* ordered Rb₀.₅Na₀.₅Mg₀.₂₅Zn₀.₇₅As in Fmm2, at 4.5 GPa: LDA V/N 20.9 Å³ per atom
* tetragonal YC2 in I4/mmm, +1% biaxial strain in the (001) plane: PBEsol lowest zone-center optical phonon frequency (negative if imaginary) 322.3 cm^-1
* potassium calcium magnesium arsenide (K₂CaMgAs₂) in P-4m2: r2SCAN formation energy -0.93 eV atom⁻¹
* intermetallic TiIr₇ in Fm-3m, +2% biaxial strain in the (001) plane: HISS+SOC computed E_gap 0.00 eV